compound  space group  functional  result
orthorhombic ZrPdPt₇  Fmm2  DFT (r2SCAN)  mean distance from Pd to its 12 nearest neighbours 2.806 Å
monoclinic Pd₃Pt₃Ag₂  C2/m  DFT (r2SCAN)  mean distance from Pd to its 12 nearest neighbours 2.798 Å; mean distance from Pt to its 12 nearest neighbours 2.798 Å